{"formula": "Ca₃RhGa₃", "sg": "C2/m, No. 12", "xc": "r2SCAN meta-GGA", "plasma frequency [eV]": 2.83, "rms Fermi velocity [×10⁵ m/s]": 3.47, "resistivity times mean free path [×10⁻¹⁶ Ω m²]": 23.0, "lowest plasma frequency [eV]": 1.87, "highest plasma frequency [eV]": 3.69, "resistivity times mean free path along best axis [×10⁻¹⁶ Ω m²]": 14.5}
{"formula": "CoRu₃Ga₄", "sg": "P4/mmm, No. 123", "xc": "r2SCAN meta-GGA", "plasma frequency [eV]": 5.09, "rms Fermi velocity [×10⁵ m/s]": 4.03, "resistivity times mean free path [×10⁻¹⁶ Ω m²]": 9.30, "lowest plasma frequency [eV]": 3.77, "highest plasma frequency [eV]": 5.64, "resistivity times mean free path along best axis [×10⁻¹⁶ Ω m²]": 7.78}